Computed values

| compound | symmetry | theory | result |
|---|---|---|---|
| Nb2P4O15 | P21 | r²SCAN | electron density-of-states effective mass 5.5 mₑ; effective conduction band density of states (300 K) 3.3e+20 per cm³; splitting between the lowest and second-lowest conduction bands 0.05 eV; hole effective mass mp* 30 mₑ; hole density-of-states effective mass 14 mₑ; effective density of states in the valence band at 300 K 1.3e+21 per cm³ |
| Rb2PtI2Cl4 | I4/mmm | r2SCAN+rVV10 | electron density-of-states effective mass 0.45 mₑ; effective conduction band density of states (300 K) 7.6e+18 per cm³; splitting between the lowest and second-lowest conduction bands 1.08 eV; hole effective mass mp* 1.3 mₑ; hole density-of-states effective mass 3.3 mₑ; effective density of states in the valence band at 300 K 1.5e+20 per cm³ |
| RbLiZrF6 | P-31c | r²SCAN | electron density-of-states effective mass 48 mₑ; effective conduction band density of states (300 K) 8.4e+21 per cm³; splitting between the lowest and second-lowest conduction bands 0.00 eV; hole effective mass mp* 22 mₑ; hole density-of-states effective mass 29 mₑ; effective density of states in the valence band at 300 K 4e+21 per cm³ |
| Ca2MgS3 | Immm | r²SCAN | electron density-of-states effective mass 0.79 mₑ; effective conduction band density of states (300 K) 1.8e+19 per cm³; splitting between the lowest and second-lowest conduction bands 0.78 eV; hole effective mass mp* 0.92 mₑ; hole density-of-states effective mass 1.1 mₑ; effective density of states in the valence band at 300 K 2.7e+19 per cm³ |
| Bi3V16O32 | P1 | r2SCAN+U | electron density-of-states effective mass 3.3 mₑ; effective conduction band density of states (300 K) 1.5e+20 per cm³; ΔE to next CB (same spin) 0.07 eV; exchange splitting between the conduction band minima of the two spin channels 0.16 eV; hole effective mass mp* 15 mₑ; hole density-of-states effective mass 8.5 mₑ |
| YFeSbO6 | P312 | r2SCAN+U | electron density-of-states effective mass 3.2 mₑ; effective conduction band density of states (300 K) 1.5e+20 per cm³; ΔE to next CB (same spin) 4.04 eV; exchange splitting between the conduction band minima of the two spin channels 1.30 eV; hole effective mass mp* 3.0 mₑ; hole density-of-states effective mass 2.1 mₑ |
| gadolinium titanate | Fd-3m | r²SCAN | electron density-of-states effective mass 1.8 mₑ; effective conduction band density of states (300 K) 5.8e+19 per cm³; ΔE to next CB (same spin) 0.00 eV; hole effective mass mp* 1.4 mₑ; hole density-of-states effective mass 1.8 mₑ; effective density of states in the valence band at 300 K 6.2e+19 per cm³ |
| Cs2RbK3F6 | C2/m | r²SCAN | electron density-of-states effective mass 0.48 mₑ; effective conduction band density of states (300 K) 8.4e+18 per cm³; splitting between the lowest and second-lowest conduction bands 0.55 eV; hole effective mass mp* 13 mₑ; hole density-of-states effective mass 21 mₑ; effective density of states in the valence band at 300 K 2.5e+21 per cm³ |
| Ba2CuWO6 | I4/mmm | r²SCAN | electron density-of-states effective mass 8.6 mₑ; effective conduction band density of states (300 K) 6.4e+20 per cm³; ΔE to next CB (same spin) 1.56 eV; hole effective mass mp* 1.9 mₑ; hole density-of-states effective mass 7.9 mₑ; effective density of states in the valence band at 300 K 5.6e+20 per cm³ |
| Pb3SnBr8 | R-3m | r2SCAN+rVV10 | electron density-of-states effective mass 0.69 mₑ; effective conduction band density of states (300 K) 1.4e+19 per cm³; splitting between the lowest and second-lowest conduction bands 0.79 eV; hole effective mass mp* 2.3 mₑ; hole density-of-states effective mass 7.6 mₑ; effective density of states in the valence band at 300 K 5.3e+20 per cm³ |
| BiAlTe3 | P21/m | r2SCAN+rVV10 | electron density-of-states effective mass 0.57 mₑ; effective conduction band density of states (300 K) 1.1e+19 per cm³; splitting between the lowest and second-lowest conduction bands 0.58 eV; hole effective mass mp* 0.67 mₑ; hole density-of-states effective mass 1.5 mₑ; effective density of states in the valence band at 300 K 4.5e+19 per cm³ |
| K3NaTe4 | Immm | r2SCAN+rVV10 | electron density-of-states effective mass 1.6 mₑ; effective conduction band density of states (300 K) 5.2e+19 per cm³; splitting between the lowest and second-lowest conduction bands 0.13 eV; hole effective mass mp* 1.1 mₑ; hole density-of-states effective mass 1.2 mₑ; effective density of states in the valence band at 300 K 3.2e+19 per cm³ |
| MnIn2F6 | P-1 | r2SCAN+U | electron density-of-states effective mass 1.1 mₑ; effective conduction band density of states (300 K) 2.8e+19 per cm³; ΔE to next CB (same spin) 1.45 eV; hole effective mass mp* 2.6 mₑ; hole density-of-states effective mass 4.8 mₑ; effective density of states in the valence band at 300 K 2.7e+20 per cm³ |
| KSrCdBr5 | C2/c | r2SCAN+rVV10 | electron density-of-states effective mass 0.44 mₑ; effective conduction band density of states (300 K) 7.3e+18 per cm³; splitting between the lowest and second-lowest conduction bands 0.76 eV; hole effective mass mp* 3.5 mₑ; hole density-of-states effective mass 3.2 mₑ; effective density of states in the valence band at 300 K 1.4e+20 per cm³ |
| Cs3Ca2USe6 | C2/m | r2SCAN+rVV10 | electron density-of-states effective mass 7.5 mₑ; effective conduction band density of states (300 K) 5.2e+20 per cm³; ΔE to next CB (same spin) 0.00 eV; hole density-of-states effective mass 21 mₑ; effective density of states in the valence band at 300 K 2.4e+21 per cm³; valence-band separation Ev1 − Ev2 within the VBM spin channel 0.26 eV |
| Ba4Bi3SbO12 | C2/m | r²SCAN | electron density-of-states effective mass 0.50 mₑ; effective conduction band density of states (300 K) 8.8e+18 per cm³; splitting between the lowest and second-lowest conduction bands 2.46 eV; hole effective mass mp* 0.76 mₑ; hole density-of-states effective mass 3.3 mₑ; effective density of states in the valence band at 300 K 1.5e+20 per cm³ |